Calculated properties

Calculations on V$_4$OF$_{11}$ (#1) with r2SCAN+U shifted to the HSE06 gap yield an absorption threshold for vertical transitions at α = 1 μm⁻¹ of 2.86 eV, a theoretical absorption onset energy minus bandgap of 0.07 eV, an absorption threshold for vertical transitions at α = 10 μm⁻¹ of 3.02 eV, a direct absorption coefficient at 589 nm of 0.00 per μm and a photovoltaic efficiency limit of a 0.5 μm film from direct optical transitions of 6.2 %.